DFT results

Compound & Symmetry & Case & Functional & Remark & Result \\
\hline
gaseous SiMe2I⁺ & - & singlet, cation of: iododimethylsilicon & ωB97X-D3(BJ) & - & center-to-ligand Si-C separation 1.825 Å; d(Si–I) 2.317 Å; ∠C–Si–C 121 °; smallest angle between Si–C and Si–I bonds at the same Si atom 119 °; maximum C-Si-I angle 120 ° \\
H interstitial in amorphous In-Ga-Zn-O (In:Ga:Zn = 1:2:1) & - & mean over O sites bonded to 1 In + 3 Ga & DFT (r2SCAN) & a learned potential made the glass; not checked against measurements & E − ⟨E⟩ over O sites at q = +1 0.10 eV \\
Al$_2$O$_3$ (amorphous, 7.2 surface OH per nm²) & - & Hf atom (bonded to 4 I, and to 3 O of the surface) of intact adsorbed HfI4, coverage 0.90 per nm² & r2SCAN+rVV10 & one small patch, and a learned potential made the glass; the surface is metastable, as it has a lower form; a bond of the surface opens & shortest Hf-I bond distance 2.80 Å; longest Hf-I bond distance 2.93 Å; shortest adsorbate–surface Hf–O distance 2.16 Å; largest Hf(adsorbate)–O(surface) bond distance 2.42 Å; z coordinate relative to the highest non-hydrogen atom of the slab without adsorbate 0.3 Å \\
clean (110) surface of tungsten & - & MoO2Cl2 adsorbed on a full inhibitor layer of aniline (bound by aniline → C6H6N* + ½ H2; 2.0 per nm²), less one molecule per cell,, 1.48 nm² cell & transition-state theory on r2SCAN+rVV10 & not checked against measurements; with estimated vibrations & Arrhenius E$_{des}$ for intact molecular desorption at 400 °C 4.86 eV; log10 A (s⁻¹), molecular desorption, 400 °C 18.0; base-10 logarithm of the rate constant for desorption of the intact molecule in s⁻¹ at 250 °C -28.9; base-10 logarithm of the rate constant for desorption of the intact molecule in s⁻¹ at 400 °C -18.4; base-10 logarithm of the rate constant for desorption of the intact molecule in s⁻¹ at 550 °C -11.8 \\
cubic HfN & No. 225 & ruthenium diffusing by the vacancy mechanism, on N's site, paired with a vacancy of N, rich limits set by the pure elements or spontaneous vacancies, ignoring other compounds & optB86b-vdW on r2SCAN geometries & the same calculation in r2SCAN missed its lab check; diffusion in real samples may be far faster & E$_a$ for diffusion, equilibrium c$_v$, Hf-rich 3.10 eV; E$_a$ for diffusion, equilibrium c$_v$, N-rich 4.76 eV \\
the gas-phase reaction Sr(Me-amd)2 + H2O → Sr(OH)(Me-amd) + HMe-amd & - & Me-amd: N,N'-dimethylacetamidinato & transition-state theory on ωB97M-V//PBE0-D3(BJ) & not checked against measurements; the saddle lies below the separated products; the reactants first form a complex; the barrier from the reactants' complex may be much higher & log10 of the pseudo-first-order rate constant in s⁻¹ at 100 Pa of co-reactant and 200 °C 5.7; log10 of the pseudo-first-order rate constant in s⁻¹ at 100 Pa of co-reactant and 300 °C 6.4; log10 of the pseudo-first-order rate constant in s⁻¹ at 100 Pa of co-reactant and 400 °C 6.8 \\
hydroxylated bixbyite In2O3(111), with 3.4 bridging OH per nm² & - & reaction O-GaMe2* + H2O → O-GaMe(OH)* + CH4 (co-reactant's ligand exchange; following O-H* + GaMe3 → O-GaMe2* + CH4; the grafted Ga is bonded to one O and one OH of the surface), 1.78 nm² cell & transition-state theory on rev-vdW-DF2//r2SCAN+rVV10 & r2SCAN+rVV10 missed its lab check on barriers; the barrier may be largely the molecule's release from another site & log₁₀ of the rate of crossing the barrier from the gas, per free site, in s⁻¹, at p = 1 Torr and T = 200 °C -1.1; log₁₀ of the rate of crossing the barrier from the gas, per free site, in s⁻¹, at p = 1 Torr and T = 300 °C -0.5; log₁₀ of the rate of crossing the barrier from the gas, per free site, in s⁻¹, at p = 1 Torr and T = 400 °C 0.0; log10 of the rate constant in s⁻¹ from the adsorbed state at 100 °C -2.4; log10 of the rate constant in s⁻¹ from the adsorbed state at 200 °C 1.0; log10 of the rate constant in s⁻¹ from the adsorbed state at 300 °C 3.3 \\
monoclinic ordered Hf$_{0.5}$Zr$_{0.5}$O$_2$ & No. 4 & substitutional germanium impurity at the hafnium site (Ge$_{Hf}$), an ordered alloy & DD-RSH-CAM & the carriers may be the host's own; a charge may not be stable & highest thermodynamically stable charge state 2 e \\